First-principles data

| compound | symmetry | system | theory | remark | result |
|---|---|---|---|---|---|
| Na$_2$HgO$_2$ | I4/mmm, No. 139 | antisite mercury on the sodium sublattice | r²SCAN with HSE06 band edges | - | number of unpaired electrons in the +1 charge state 0.00; number of unpaired electrons in the 0 charge state 1; number of unpaired electrons in the -1 charge state 0.00 |
| HZO (HfZrO$_4$) | P-1, No. 2 | (001) face, O-terminated, with O and Zr beneath | r2SCAN | - | surface energy σ 1.67 J m-2 |
| 4H-silicon carbide | - | silicon vacancy complexed with substitutional magnesium on the silicon site | HSE06 | Mg_Si–v_Si(-4) may not be converged; Mg_Si–v_Si can rearrange into a lower defect; shallow levels aren't counted | lowest stable charge state -4 e |
| Bi2Al4O9 | Pbam | O vacancy, site 4g at 0.14 0.07 0 | DD-RSH-CAM | further charges may be stable | (+1/+2) CTL above the VBM 3.30 eV; (+1/+2) CTL below the CBM 1.92 eV; (0/+1) CTL above the VBM 3.50 eV; (0/+1) CTL below the CBM 1.72 eV |
| LaInF6 | Fm-3m | (210) surface, ending in F over F, F, LaInF2 and F | r2SCAN | - | occupied surface-state energy referenced to the valence band top 2.00 eV; lowest empty surface level below the bottom of the conduction band 0.69 eV; isotropic surface stress f (tensile positive) 1.0 N/m |
| Ag3SnSe2S2 | C2 | (001) surface, ending in Se over Ag | r²SCAN+rVV10 | - | vacuum work function 6.09 eV |
| ThSiTe (116) surface | I4/mmm, No. 139 | Te-terminated, with Th beneath | r²SCAN+rVV10 | - | isotropic surface stress f (tensile positive) 0.4 N/m |
| cobalt metaborate (CoB$_2$O$_4$) | C2/c, No. 15 | (100) face, B-terminated, with 2 O beneath, from the bulk band edges | r²SCAN+U | - | EA 3.30 eV |
| Ge$_4$Se$_3$S | P-1, No. 2 | substitutional hafnium on the germanium site, site 2i at 0.24 0.62 0.62 | DD-RSH-CAM | further charges may be stable | zero-phonon line energy E$_{ZPL}$ for capture of a hole by the defect with charge +1 0.78 eV; d$_{FC}$ (hole capture, initial charge state +1) 0.16 eV; average phonon energy for hole capture in charge state +1 29 meV; classical barrier ΔE$_b$ for non-radiative hole capture in the +1 charge state 0.60 eV; emission maximum assuming radiative hole capture by a center of charge +1 0.62 eV; PL FWHM (300 K, hole capture, initial charge +1) 0.22 eV |
| YCoGa$_5$ (101) surface | P4/mmm, No. 123 | terminated by a half-occupied layer of Y, with Ga beneath | r2SCAN | - | surface energy σ 1.36 J m-2 |
| MgBeSi$_2$P$_4$ | I-4, No. 82 | interstitial hydrogen, in the growth that favours it most | r²SCAN with HSE06 band edges | - | formation energy in the +1 charge state with the Fermi level at the valence band maximum 0.40 eV; formation energy in the -1 charge state with the Fermi level at the valence band maximum 3.43 eV |
| Sr2AlNbO6 | Fm-3m | Al on Nb's site | r²SCAN with HSE06 band edges | - | number of unpaired electrons in the +1 charge state 1; number of unpaired electrons in the 0 charge state 0.00; number of unpaired electrons in the -1 charge state 1; number of unpaired electrons in the -2 charge state 0.00 |